Computed values

1. amorphous SiO2 with 4.1 OH per nm², reaction O-H* + MoOCl4 → O-MoOCl3* + HCl at a full inhibitor layer of bis(dimethylamino)dimethylsilane (bound by SiMe2(NMe2)2 + H* → SiC4H12N* + C2H7N; 2.1 per nm²), less one molecule per cell,, 1.45 nm² cell, gas at 10 Pa: transition-state theory on r²SCAN+rVV10 (remark: not checked against measurements; one patch of a glass that a learned potential made; the reference layer relaxed to a lower form; the slab has a lower form; with estimated vibrations) log10 k_r (reverse reaction, k_r in s⁻¹) at 400 °C 9.1, E_a,des of the gaseous product at 400 °C (Arrhenius) 0.34 eV, log10(A_des / s⁻¹) for the gaseous product at 400 °C 15.7, decadic logarithm of the rate constant for release of the gaseous product from the surface in s⁻¹ at 400 °C 13.1, log10 of the reaction probability at 400 °C -4.9
2. the first intermediate in the aqueous cleavage of the Ge-O bond of GeCl3-OGeH3 (a cluster model of GeO2) by water, 3 further explicit waters, in pure water, associative path; at this point: adduct: ωB97M-V/SMD//B3LYP-D4 Wiberg bond order between the central Ge and the leaving O 0.76, central Ge atomic charge (IAO) 1.26 e, net atomic charge of the leaving O from IAO population analysis -0.90 e
3. 2H-MoS2, point defect Ag(Mo): r²SCAN+rVV10 with HSE06 band edges 0–0 transition energy for electron capture starting from charge state 0 0.84 eV, Franck–Condon relaxation energy on electron trapping by the 0 charge state 0.03 eV, emission FWHM at 300 K for electron capture in charge state 0 0.10 eV
4. 6-atom Ta cluster on single-layer hexagonal BN, lowest-energy isomer identified, without surface reaction: rev-vdW-DF2 (remark: the same calculation in r2SCAN+rVV10 missed its lab check) binding energy per atom relative to isolated adatoms (positive = bound) 4.61 eV, energy required to detach a single atom from the cluster onto the bare surface as an isolated adatom 5.70 eV, energy per atom relative to the bulk metal 2.96 eV, mean adsorption energy per atom relative to free atoms (positive = exothermic) 5.30 eV, energy required to break up into separate 4- and 2-atom clusters on the surface 6.66 eV, energy required to break up into separate 3- and 3-atom clusters on the surface 4.43 eV
5. vanadium interstitial in amorphous SiO2, Fermi level at the middle of the band gap: r²SCAN+rVV10 on r²SCAN geometries (remark: not checked against measurements; a learned potential made the glass) equilibrium charge state 1 e
6. polar Pca2_1 Hf0.5Zr0.5O2(001) slab between the (110) faces of two tungsten electrodes shorted together, sharp-interface monodomain model, 6 cation planes, ordered alloy supercell, W (bcc, Im-3m) strained to the film's in-plane cell, cubic fluorite reference for P: PBEsol on r²SCAN+rVV10 geometries (remark: the same calculation in r2SCAN+rVV10 missed its lab check; the film is so thin that its interfaces distort its middle; includes any change in the interface's bonding) n-type Schottky barrier for P away from the electrode relative to P toward it -0.22 eV
7. a-InGaZnO4, O atom (bonded to 2 In and 1 Ga; 2.86 Å from the defect) at an O vacancy holding two H (charge 0; as two H on metals; the missing O was bonded to 2 In and 1 Ga; nearest metals In at 2.0 Å, Ga at 2.0 Å, In at 2.9 Å, Ga at 3.6 Å and Ga at 3.9 Å): LAK on r²SCAN geometries (remark: such values missed their lab check; a learned potential made the glass; includes a lasting rearrangement of the glass) ¹⁷O C_Q 4.69 MHz
8. first transition state in the aqueous cleavage of the Si-O bond of Si(CH3)3-OSiH3 (a cluster model of a low-k organosilicate) by HO2⁻ (keeping its O-O bond), 3 further explicit waters, etchant at 1 mol/L, associative path; at this point: Si-O forms: ωB97M-V/SMD//B3LYP-D4 Wiberg bond order between the central Si and the leaving O 0.56, central Si atomic charge (IAO) 1.52 e, net atomic charge of the leaving O from IAO population analysis -1.04 e, Wiberg index of the developing Si···O bond 0.23